HSE06+D3(BJ) run on C14H16Cl2N2O6 (No. 2), at 2 gigapascals (remark: doubtful) finished: harmonic average of the effective mass of holes over crystal directions = 3.954 m_0
optB88-vdW run on PbSrTi2O6 (No. 123), at 4 gigapascals (remark: doubtful) finished: harmonic average of the effective mass of holes over crystal directions = 1.463 m_0
DFT (PBEsol) run on Hf4ZrSe10, two-dimensional crystal finished: harmonic average of the effective mass of holes over crystal directions = 0.164 m_0
DFT (PBEsol) run on Ba2GeSe4 (P21/m), +1% biaxial strain in the (100) plane finished: harmonic average of the effective mass of holes over crystal directions = 0.371 m_0, energy relative to the unstrained structure = 0.779 meV atom⁻¹, average in-plane stress (tensile positive) = 0.430 GPa
SCAN+rVV10 run on In7GaSe4S4 (No. 156), at 2 gigapascals finished: harmonic average of the effective mass of holes over crystal directions = 0.265 m_0
SOGGA run on silicon disulfide (SiS2) (No. 12) (remark: doubtful) finished: harmonic average of the effective mass of holes over crystal directions = 0.398 m_0
r2SCAN+D3(BJ) run on SbInSeTe2 (No. 160) finished: harmonic average of the effective mass of holes over crystal directions = 0.358 m_0
r2SCAN+rVV10 run on Ge5H10N2Te2 (No. 15), at 6 gigapascals (remark: doubtful) finished: harmonic average of the effective mass of holes over crystal directions = 0.971 m_0